Al2NP (space group Pmm2, No. 25) by DFT-r2SCAN -> calculated band gap 0.0 eV